crystal, symmetry, case, functional, d_min(C–N) at the defect [Å], total spin magnetic moment [μ_B]
h-boron nitride, P6_3/mmc, "complex formed by a carbon dopant on a boron site and a missing boron atom, at the measured lattice, charge 0, Cs symmetry", r2SCAN, 1.302, 2